Crystal	System	Functional	Remark	Result
a-SiO2 (4.1 OH/nm²)	band of the antisymmetric deformation of CH3 bonded to C (mixed with the scissor of CH2 bonded to C and N; antisymmetric deformation of CH3 bonded to N; 6 modes per cell) at the reacting site after the step O-H* + Hf(NEtMe)4 → O-Hf(NEtMe)3* + HNEtMe, 1.5 nm² cell	r2SCAN+rVV10	not checked against measurements; one small patch, and a learned potential made the glass; the product may have lower forms	infrared intensity I⊥ (per cell, field perpendicular to the surface plane) 19 km/mol
bare W(110)	reaction [C4H11O3Si]* + Mo(CO)6 → [C4H11O3Si]Mo(CO)5* + CO at a full inhibitor layer of butyltrihydroxysilane (bound by Si(nBu)(OH)3 → SiC4H11O3* + ½ H2; 5.4 per nm²), less one molecule per cell,, 1.48 nm² cell, gas at 10 Pa	transition-state theory on rev-vdW-DF2//r2SCAN+rVV10	not checked against measurements; from a constrained structure, not a true saddle; the reference layer relaxed to a lower form; the top may be a constrained point on the way into the layer; with estimated vibrations	log10 of the forward rate constant from the adsorbed state (s⁻¹) at 250 °C -17.6